Computed values

## VRhNiZn (space group P4mm), (110) surface, 5.7 Å film
PBEsol results
work function: 4.76 eV